Task: estimate the r2SCAN result for the recoil ejection of HfCl from the surface of reconstruction of clean monoclinic HfO2(001) in which 2 Cl were then put in place of O at 2.8 per nm² (Hf at z_top − 3.39 Å (z_top = highest atom), HfCl kicked as one unit along the outward normal with its shared ligands, bonded to the surface via 4 Hf-O, 1 Hf-Cl and 1 Cl-Hf, A = 1.06 nm², T = 0 K).
Answer: average Hf-O bond length to the surface before the kick 2.04 Å, pre-kick Hf-Cl surface-attachment bond length 2.61 Å, pre-kick Cl-Hf surface-attachment bond length 2.59 Å, Hf-Cl bond length within the group before the kick 2.57 Å, net charge of the group from Bader analysis before the impulse 1.88 e and Bader partial charge on the recoil hafnium atom before it is kicked 2.56 e

Q: What does HSE06 give for Ca at the Ga position (Ca_Ga) in ZnInGaO4 (indium gallium zinc oxide) (R3m) (remark: a lower state may be missing; the carriers may be the host's own; a charge may not be stable; the host's gap may be too narrow; not checked against measurements)?
A: The (0/+1) donor level above the valence band is 0.34 eV and the donor ionization energy (0/+1) is 2.72 eV.

Q: What does LAK ΔSCF on r²SCAN geometries give for the O atom (of those within 4 Å) whose 1s level changes most at interstitial H (charge -1) in amorphous indium gallium zinc oxide with an atomic ratio of In:Ga:Zn = 1:4:1 (remark: not checked against measurements; a learned potential made the glass; without the cell's charged background, about 0.2 eV higher per unit of positive charge; some sites include a lasting rearrangement of the glass; most sites probably have a lower form)?
A: The O 1s XPS binding-energy shift from the element's mean in the defect-free film (32-site average) is -0.43 eV, the O 1s binding energy minus its mean over O atoms in the defect-free film, lowest of 32 sites is -1.13 eV, the O 1s binding energy minus its mean over O atoms in the defect-free film, highest of 32 sites is 0.44 eV, the mean O 1s binding-energy shift of the 6 sites coordinated by 2 Ga and 1 Zn, referenced to the mean for O in the defect-free film is -0.57 eV, the avg. ΔBE(O 1s) (4 sites bonded to 3 Ga, vs. mean O BE of the defect-free film) is -0.05 eV and the mean O 1s binding-energy shift of the 3 sites coordinated by 2 In and 1 Ga, referenced to the mean for O in the defect-free film is -0.47 eV.

Task: estimate the HSE06 at r²SCAN's lattice result for the Si-C pair (Si_B–C_As) in cubic boron arsenide (charge 0, C3v symmetry, local vibrational mode: the 3rd highest of 9, mostly of atoms other than the defect's C and Si, 2-fold degenerate, in a phonon gap) (remark: its lab check passed, but had no case like this).
Answer: harmonic vibrational frequency (64-site supercell, single k-point) 602 1/cm

Task: estimate the HSE06 on r²SCAN geometries result for an O atom (bonded to 1 Ga and 3 Zn; 2.95 Å from the defect) at an O vacancy holding two H (charge +2; as one H on metal and a hydroxyl; the missing O was bonded to 1 Ga and 3 Zn; nearest metals Ga at 1.7 Å, Zn at 2.3 Å, Zn at 2.8 Å, Zn at 3.0 Å and Zn at 3.4 Å) in amorphous oxide of Ga and Zn in the atomic ratio 1:2 (remark: such values missed their lab check; a learned potential made the glass).
Answer: ¹⁷O quadrupolar coupling constant C_Q -3.99 MHz

Task: estimate the TASK result for an N dangling bond backed by two Si and one Ga, with the N replaced by O, near the Si3N4/polar GaN interfaces (1.4 Å deep in a-Si3N4 on Ga-face GaN (0001), interface 1) (remark: one site in one model; shallow levels aren't counted; the defect moves or rebonds away from this site; the carrier is trapped on other atoms nearby).
Answer: stable charge state q at EF = EV (GaN) 1 e and stable charge state at the CBM of GaN 0.00 e

Task: estimate the r2SCAN result for the H-Ga pair (H_i–Ga_Hf) in HfZrO4 (HZO) (Pc) (atomically ordered alloy, global-minimum geometry for each charge state q) (remark: not checked against measurements).
Answer: (-2/0) transition level above the valence band 3.48 eV, pressure coefficient of ε(0/-2) − EV 7 meV/GPa and pressure coefficient of the depth of the (0/-2) charge transition level below the conduction band edge 6 meV/GPa

Q: What does r²SCAN+rVV10 give for the reaction GaCl3(g) → GaCl2* + Cl* (dissociative adsorption; GaCl2 goes to the Al rest atom and Cl to the Al adatom) at an adatom and the nearest rest atom (bare Al and bare Al) on clean (2×2)-reconstructed AlN(0001) with aluminum adatoms (A = 1.00 nm² per surface cell) (remark: not checked against measurements; other bonds change too)?
A: The reaction energy with the separated reactants as the zero of energy, to the product is -4.19 eV.

Q: What does r²SCAN+rVV10 give for hydroxylated monoclinic ZrO2(001), with 7.5 bridging OH per nm², after replacing 1.9 OH per nm² by Br (1.07 nm² cell)?
A: The E_HOMO of the slab's top half (vs. vacuum level) is -7.09 eV and the vacuum-referenced CBM projected on the upper half of the slab is -3.29 eV.

Q: What does HSE06 on r²SCAN+rVV10 geometries give for t-phase Hf0.5Zr0.5O2 (space group P42/nmc) with 3.12 cation% Ba and 6.25 cation% Ta (zero stress, one Zr15Hf14Ta2BaO64 special quasirandom structure (SQS)) (remark: the same calculation in r2SCAN+rVV10 missed its lab check; the tetragonal cell is distorted, and is tetragonal only on average)?
A: The relative energy with respect to the ferroelectric Pca2_1 phase is 28.5 meV per formula unit.

Q: What does r²SCAN+rVV10 give for a surface F atom (bonded to Si of the adsorbate; level with the adsorbate-free surface's top heavy atom) beside reacted SiH2I2 (split into FH2ISi (with F from the slab, with no bond to the surface) and I (on Si)) on fluorine-passivated Si(100)-2×1 surface with a single F on every dimer atom (surface coverage 0.85 nm⁻²) (remark: other products may be lower)?
A: The substrate–adsorbate bond distance d(F–Si) is 1.61 Å.

Q: What does r2SCAN give for Pt migration by the interstitial mechanism in WC (P-6m2)?
A: The Bader charge on Pt at the saddle point is -0.74 e, the local magnetic moment on Pt in the transition state is 0 μB, the V_rel (saddle point) is 21.9 Å³, the shortest Pt-C interatomic distance at the saddle point is 2.06 Å and the shortest Pt-W interatomic distance at the saddle point is 2.36 Å.

Task: estimate the ωB97M-V/SMD//B3LYP-D4 result for the first transition state (TS1) for breaking the Si-N bond of the Si3N4 model cluster Si(NH2)2F-NHSiH3 with OH⁻(aq) (6 further explicit waters, etchant at 1 mol/L, associative path; at this point: Si-O forms and H transfer).
Answer: Si(central)–N(leaving) Wiberg index 0.76, IAO-derived charge of the silicon center 1.84 e, IAO atomic charge on the departing N atom -1.20 e and Wiberg bond order of the Si–O bond being formed 0.11

Task: estimate the r2SCAN result for an In atom (bonded to 5 O and 1 H; to 6 O without the defect; 1.96 Å from the defect) at an O vacancy holding one H (charge -1; as H on metal; the missing O was bonded to 1 In, 1 Ga and 1 Zn; nearest metals Zn at 1.5 Å, In at 2.1 Å, Ga at 2.5 Å, Zn at 3.3 Å and Zn at 3.4 Å) in amorphous indium gallium zinc oxide with an atomic ratio of In:Ga:Zn = 5:1:3 (remark: not checked against measurements; a learned potential made the glass; it may ionize in a larger cell; metals trap two of the electrons, and in HSE06 such forms are almost never as stable as charge +1; without the cell's charged background, about 0.2 eV higher per unit of positive charge; with the core hole its sign may differ).
Answer: ΔEB(In 1s, initial state) with respect to the pristine-film In average -0.49 eV and ΔEB(In 1s, initial state) with respect to the same site in the defect-free cell -0.04 eV

Task: estimate the r²SCAN on r²SCAN+rVV10 geometries result for an F atom (in F4Mo; bonded to Mo, and to Ga of the surface; F-Mo 1.99 Å, F-surface Ga 1.94 Å) of reacted MoF6 (split into F4Mo (on Ga and O) and 2 × F (on Ga)) on bare β-Ga2O3(010) (coverage 0.73 per nm²) (remark: the surface is metastable, as it has a lower form; other products may be lower; less sure, as electrons probably drifted into a level that the hole pulls down).
Answer: Bader charge on F in the core-hole state, including the charge of the hole -0.01 e and adsorbate Bader electron gain in the core-hole state (overstates charge transfer) 0.35

Task: estimate the rev-vdW-DF2//r²SCAN+rVV10 result for the etch step (*NH)2(*O)Si(OH) + H2O(g) + H2O(g) → (*NH)2Si(OH)2 + *OH + H2O(g) (H2O breaking the Si-O back bond, with a second H2O as the proton's relay) on amorphous Si2N2O terminated with 1.7 NH2, 3.4 OH and 3.4 NH groups per nm² (at the silicon atom that originally has 1.62 and 1.66 Å Si-O bonds and 1.70 and 1.73 Å Si-N bonds, losing the 1.66 Å bond, 1.18 nm² per cell) (remark: not checked against measurements; its edge-sharing tetrahedra may be unusually reactive; one patch of a glass that a learned potential made; one site of one small amorphous model; the surface is metastable, as it has a lower form).
Answer: energy of the separated products relative to the separated reactants -0.39 eV, ΔE (separated reactants → adsorbed products) -0.94 eV and E_des of the gaseous product 0.55 eV